Computed values

Task: estimate the PBEsol result for one adsorbed Cu atom at a B-type step (triangular microfacet) of Cu(111) with an alternating Cu–Ru step edge (remark: the added element's arrangement is assumed).
Answer: relative energy of the lower-edge step site (terrace = 0) -0.934 eV

Task: estimate the RPBE result for a single Mo adatom at an A step (with a square microfacet) of Rh(111) (remark: the adatom is metastable, as it's lower once it enters or rearranges the surface).
Answer: relative energy of the lower-edge step site (terrace = 0) -0.998 eV